Calculated properties

[PBE0-D3(BJ)] the gas-phase reaction ZnMeBr → ZnBr + Me: interatomic distance from zinc to the carbon atom of the leaving ligand in the reactant = 1.914 angstrom, total Mayer-Wiberg bond order to the leaving ligand = 0.65, relaxed force constant of the cleaved bond, before cleavage = 238 N/m, Bader charge of the leaving ligand in the reactant = -0.32 e, unrelaxed electronic dissociation energy = 344 kJ mol⁻¹
[PBE0-D3(BJ)] the gas-phase reaction ZnMeEt → ZnMe + Et: interatomic distance from zinc to the carbon atom of the leaving ligand in the reactant = 1.939 angstrom, total Mayer-Wiberg bond order to the leaving ligand = 0.55, relaxed force constant of the cleaved bond, before cleavage = 219 N/m, Bader charge of the leaving ligand in the reactant = -0.40 e, unrelaxed electronic dissociation energy = 322 kJ mol⁻¹